Calculated properties

## chlorinated rutile TiO2(110), with 2.6 terminal Cl and 2.6 bridging Cl per nm², surface Ti atom (bonded to 5 O, and to O of the adsorbate; 2.5 Å below the adsorbate-free surface's top heavy atom) beside intact adsorbed HCOOH, coverage 0.87 per nm²
HSE06 ΔSCF on r2SCAN+rVV10 geometries results
remark: its lab check passed, but had no case like this; the substrate's Ti line converged slowly; less sure, as electrons probably drifted into a level that the hole pulls down; less sure for a transition metal in a compound
Ti 2p3/2 BE shift from the substrate signal: 0.17 eV

## clean TiN(100) surface, surface Ti atom (bonded to 5 N, and to Cl of the adsorbate; level with the adsorbate-free surface's top heavy atom) beside reacted SiH3Cl (split into SiH3 (on N and Ti) and Cl (on Ti)), coverage 0.86 per nm²
PBEsol ΔSCF on r2SCAN+rVV10 geometries results
remark: its lab check passed, but had no case like this; other products may be lower
Ti 2p3/2 BE shift from the substrate signal: 0.15 eV